DFT results

- MgCd2Se2Te (P3m1, no. 156), H_i^0, 24-atom cell, chemical potentials of the pure elements: DFT-PBEsol ΔEf 1.76 eV
- Mn2CoAl3 (P4/mmm), neutral Co-on-Mn antisite, 24-atom cell: DFT-r2SCAN mean outward NN displacement Δr around the defect -0.006 angstrom, maximum host-atom displacement Δr_max 0.017 angstrom
- (001) CaNi4Si6 surface (I-42m, no. 121), 12.6 Å thick: r2SCAN+rVV10 DOS near EF (about ±0.2 eV) 0.322 states/eV per atom
- NbCoNiAl (F-43m, no. 216): DFT-r2SCAN ΔEf -0.41 eV per atom
- YFeGe (I4/mmm): DFT (LDA) (remark: doubtful: it includes the strain energy of another functional's geometry) ΔEf -0.65 eV per atom
- LiZrCuAu3 (R3m, no. 160): MS0 calculated band-gap energy 0.00 eV
- Ta5RhPt4 (P4/mmm, no. 123): DFT-PBEsol elastic stiffness coefficient c33 472.6 GPa, elastic stiffness coefficient c44 159.3 GPa, polycrystalline Poisson's ratio ν (Hill average) 0.301, aggregate compressional wave velocity VP 4.797 km s⁻¹, transverse wave speed cT in a polycrystalline solid 2.558 km s⁻¹, elastic-constant Debye temperature TD 339.2 K
- BaFeCoP2 (I-4m2, no. 119), Co_Fe^0, 25 atoms per supercell: PBEsol+DMFT highest long-lived on-site d-electron moment in the paramagnetic (PM) phase 0.217 μB, highest instantaneous on-site magnetic moment of the d electrons 1.723 μB
- (100) YTaO4 surface (Pmn21, no. 31), 8.9 Å thick: DFT-r2SCAN E_vac − E_CBM 1.92 eV
- Heusler NbCo2Al (Fm-3m, no. 225), Mg_Co, 25% Mg doping: DFT-HSE06 DOS near EF (about ±0.4 eV) 0.260 states/eV per atom, spin polarization near EF 26.07 %, net μ_spin per cell 3.231 μB, maximum site-projected spin moment 1.603 μB
- (010) BiAs3Se6 surface (P21/m, no. 11), 5.7 Å thick: WC calculated band-gap energy 0.52 eV
- MgRh4Al3 (P4/mmm, no. 123), Va_Mg^0, 32-atom cell, chemical potentials of the pure elements: DFT-r2SCAN ΔEf 2.70 eV
- TiTaMo2 (P4mm): r2SCAN+SOC (remark: doubtful: it includes the strain energy of another functional's geometry) ΔEf -0.09 eV per atom
- WV2O5N (Pc, no. 7), distant dopant pair: DFT-PBEsol DOS near EF (about ±0.4 eV) 0.452 states/eV per atom, spin polarization near EF 64.22 %, net μ_spin per cell 6 μB, maximum site-projected spin moment 1.127 μB, pairwise interaction energy ΔE_int (positive = repulsive) -0.009 eV
- Sr2CuNi3Sb4 (P-4m2, no. 115), C_i^0, 30 atoms per supercell: DFT-PBEsol DOS near EF (about ±0.4 eV) 0.440 states/eV per atom
- Hf2VSnSe8 (P2/m, no. 10): r2SCAN+rVV10 (remark: not the ground state; doubtful: it includes the strain energy of another functional's geometry) ΔEf -1.03 eV per atom